Computed values

formula  symmetry  functional  result
trigonal tantalum niobium selenide Ta3NbSe8  P-3m1  BEEF-vdW  V/N 23.7 Å^3/atom
cubic W-Au compound WAu  Pm-3m  MACE-MPA-0 (machine-learned potential)  mixing energy relative to W and Au in the Im-3m structure 778.6 meV atom⁻¹